bare TiN(100), bis(cyclopentadienyl)dimethylhafnium adsorbed, 1.16 nm² cell; r2SCAN+rVV10; shortest distance from the molecule's H to the surface's Ti: 2.43 Å; net Bader charge of the adsorbed molecule: -0.06 e